Calculated properties

DFT-r2SCAN run on CoNiSi2 (space group No. 26) finished: lattice constant a = 3.151 Å, lattice constant b = 5.750 Å, lattice constant c = 5.157 Å, density = 6.177 g/cm³, mean distance to the nearest neighbour = 2.257 Å
DFT-PBEsol run on CuAlSTe (space group I212121) (remark: doubtful) finished: mean electronic relative permittivity = 8.884, long-wavelength refractive index (mean over directions) = 2.981
DFT-r2SCAN run on CoPt3 (space group Pm-3m), +2.4% shear strain between [110] and [001] finished: lowest optical phonon at the zone centre (negative if imaginary) = 110.8 cm⁻¹
BLYP run on Na2Mg2PSb (space group No. 99) finished: volume = 26 Å³/atom